ordinary bond between two Si atoms near the boundary between SiO2 and Si0.75Ge0.25(001) epitaxially strained to Si, 1.6 Å into the Si0.75Ge0.25 from interface 1, total charge 0, reaction: Si-Si + NH3 → Si-NH2 + H-Si | RPBE + transition-state theory with a kT/h prefactor (remark: one path at one site in one model; not checked against measurements) | zero-point-corrected log10 of the reverse reaction rate in s⁻¹ at 125 °C: -5.5 | zero-point-corrected log10 of the reverse reaction rate in s⁻¹ at 400 °C: 2.2
O vacancy near the a-HfO2/monolayer-WS2 interface, 2.1 Å into the amorphous HfO2 from interface 1, total charge +1, reaction: H in the O vacancy → the vacancy + H on a nearby anion | HISS + transition-state theory with a kT/h prefactor (remark: one path at one site in one model; the products have a lower arrangement; not checked against measurements) | zero-point-corrected log10 of the reverse reaction rate in s⁻¹ at 125 °C: 10.2 | zero-point-corrected log10 of the reverse reaction rate in s⁻¹ at 400 °C: 11.5
near-interface Si dangling-bond defect backed by one N and two C at nitrided SiO2 on 4H-SiC(11-20), 0.6 Å into the 4H-SiC from interface 1, total charge 0, reaction: Si• + HF → Si-F + H | HISS + transition-state theory with a kT/h prefactor (remark: one path at one site in one model; the products have a lower arrangement; not checked against measurements) | zero-point-corrected log10 of the reverse reaction rate in s⁻¹ at 125 °C: -3.1 | zero-point-corrected log10 of the reverse reaction rate in s⁻¹ at 400 °C: 3.7
a Ge dangling bond (backed by three Ge) near the interface of GeO2 on Ge(001), 0.9 Å into the Ge from interface 1, total charge 0, reaction: Ge-H + H2O → Ge-OH + H2 | HSE06 + transition-state theory with a kT/h prefactor (remark: one path at one site in one model; the products have a lower arrangement; not checked against measurements) | zero-point-corrected log10 of the reverse reaction rate in s⁻¹ at 125 °C: 3.9 | zero-point-corrected log10 of the reverse reaction rate in s⁻¹ at 400 °C: 7.8
a regular Ga-O bond near the interface of amorphous Al2O3 on amorphous InGaZn4O7, 0.3 Å into the amorphous InGaZn4O7 from interface 1, total charge 0, reaction: Ga-O + H2 → Ga-H + H-O | HISS + transition-state theory with a kT/h prefactor (remark: one path at one site in one model; an end point may not be fully relaxed; the products have a lower arrangement; not checked against measurements) | zero-point-corrected log10 of the reverse reaction rate in s⁻¹ at 125 °C: 9.5 | zero-point-corrected log10 of the reverse reaction rate in s⁻¹ at 400 °C: 11.1
Si DB with three O nearest neighbours near the Si(001)/SiO2 interface (model #3), 3.6 Å into the amorphous SiO2 from interface 2, total charge 0, reaction: Si• + NH3 → Si-NH2 + H | r2SCAN + transition-state theory with a kT/h prefactor (remark: one path at one site in one model; the bonds that change differ from those named; the products have a lower arrangement; not checked against measurements) | zero-point-corrected log10 of the reverse reaction rate in s⁻¹ at 125 °C: 9.4 | zero-point-corrected log10 of the reverse reaction rate in s⁻¹ at 400 °C: 11.1
dangling bond on a silicon atom with two Si and one O nearest neighbors, in the vicinity of the interface of the Si(001)/SiO2/HfO2 stack, 0.6 Å into the Si from interface 1, the upper (001) face of Si against SiO2, total charge 0, reaction: Si-H + H2O → Si-OH + H2 | HSE06 + transition-state theory with a kT/h prefactor (remark: one path at one site in one model; the products have a lower arrangement; not checked against measurements) | zero-point-corrected log10 of the reverse reaction rate in s⁻¹ at 125 °C: -7.3 | zero-point-corrected log10 of the reverse reaction rate in s⁻¹ at 400 °C: 1.2
N vacancy near the interface of Si3N4 deposited on the polar faces of GaN, 0.8 Å into the GaN from interface 2, the N face, (000-1), of GaN against Si3N4, total charge +1, reaction: the N vacancy + H2 → 2 H on its cations | r2SCAN + transition-state theory with a kT/h prefactor (remark: one path at one site in one model; the H2 is bound to the site; not checked against measurements) | zero-point-corrected log10 of the reverse reaction rate in s⁻¹ at 125 °C: -3.4 | zero-point-corrected log10 of the reverse reaction rate in s⁻¹ at 400 °C: 3.5
O vacancy near the interface of amorphous Al2O3 on the (001) surface of bixbyite In2O3, 4.7 Å into the bixbyite In2O3 from interface 1, total charge 0, reaction: the O vacancy + H2 → 2 H on its cations | HISS + transition-state theory with a kT/h prefactor (remark: one path at one site in one model; an end point may not be fully relaxed; not checked against measurements) | zero-point-corrected log10 of the reverse reaction rate in s⁻¹ at 125 °C: -6.7 | zero-point-corrected log10 of the reverse reaction rate in s⁻¹ at 400 °C: 1.5
oxygen vacancy near the a-HfO2/a-InGaZnO4 interface, 0.0 Å into the amorphous HfO2 from interface 1, total charge +1, reaction: H in the O vacancy → the vacancy + H on a nearby anion | HSE06 + transition-state theory with a kT/h prefactor (remark: one path at one site in one model; an end point may not be fully relaxed; may include a change elsewhere in the stack; more than one step, with one saddle converged; not checked against measurements) | zero-point-corrected log10 of the reverse reaction rate in s⁻¹ at 125 °C: -2.2 | zero-point-corrected log10 of the reverse reaction rate in s⁻¹ at 400 °C: 4.2
a Ga dangling bond (backed by three N) near the interface of Al2O3 on Al0.25Ga0.75N(0001), 0.9 Å into the Al0.25Ga0.75N from interface 1, the Ga face, (0001), of Al0.25Ga0.75N against Al2O3, total charge 0, reaction: Ga• + HF → Ga-F + H | RPBE + transition-state theory with a kT/h prefactor (remark: one path at one site in one model; the released atom ends up bonded, not free; not checked against measurements) | zero-point-corrected log10 of the reverse reaction rate in s⁻¹ at 125 °C: 8.0 | zero-point-corrected log10 of the reverse reaction rate in s⁻¹ at 400 °C: 10.2
a regular Hf-O bond near the interface of amorphous HfO2 on amorphous InGa3Zn2O8, 3.0 Å into the amorphous HfO2 from interface 1, total charge 0, reaction: Hf-O + H2O → Hf-OH + H-O | r2SCAN+rVV10 + transition-state theory with a kT/h prefactor (remark: one path at one site in one model; a route with other bond changes is lower; may include a change elsewhere in the stack; the products have a lower arrangement; not checked against measurements) | zero-point-corrected log10 of the reverse reaction rate in s⁻¹ at 125 °C: 2.7 | zero-point-corrected log10 of the reverse reaction rate in s⁻¹ at 400 °C: 7.1
a regular Si-Si bond near the interface of Si4O5N2 on Si(001), 0.1 Å into the amorphous Si4O5N2 from interface 2, total charge 0, reaction: Si-Si + HF → Si-F + H-Si | HSE06 + transition-state theory with a kT/h prefactor (remark: one path at one site in one model; not checked against measurements) | zero-point-corrected log10 of the reverse reaction rate in s⁻¹ at 125 °C: -0.1 | zero-point-corrected log10 of the reverse reaction rate in s⁻¹ at 400 °C: 5.5
V_O near the interface of m-HfO2 (001) over amorphous SiO2, 2.2 Å into the amorphous SiO2 from interface 1, total charge +1, reaction: among the atoms of Si-H-Si, a step that breaks Hf-O, Hf-O, Si-O, Si-O and Si-H and forms Si-Si and O-H | HSE06 + transition-state theory with a kT/h prefactor (remark: one path at one site in one model; a more direct path may be much lower; may include a change elsewhere in the stack; the products have a lower arrangement; not checked against measurements) | zero-point-corrected log10 of the reverse reaction rate in s⁻¹ at 125 °C: -1.1 | zero-point-corrected log10 of the reverse reaction rate in s⁻¹ at 400 °C: 4.8
threefold-coordinated Ga with a dangling bond, bonded to two As and one O, near the interface of Al2O3 on the cation-terminated In0.5Ga0.5As(001) surface, 0.5 Å into the In0.5Ga0.5As from interface 2, the lower cation-terminated (001) face of In0.5Ga0.5As against Al2O3, total charge 0, reaction: Ga• + H2 → Ga-H + H | LC-ωPBE + transition-state theory with a kT/h prefactor (remark: one path at one site in one model; the released atom ends up bonded, not free; not checked against measurements) | zero-point-corrected log10 of the reverse reaction rate in s⁻¹ at 125 °C: 9.8 | zero-point-corrected log10 of the reverse reaction rate in s⁻¹ at 400 °C: 11.3
a C dangling bond (backed by three C) near the interface of SiO2 on diamond(111), 0.8 Å into the diamond from interface 2, total charge 0, reaction: C• + H2 → C-H + H | r2SCAN + transition-state theory with a kT/h prefactor (remark: one path at one site in one model; not checked against measurements) | zero-point-corrected log10 of the reverse reaction rate in s⁻¹ at 125 °C: 10.6 | zero-point-corrected log10 of the reverse reaction rate in s⁻¹ at 400 °C: 11.8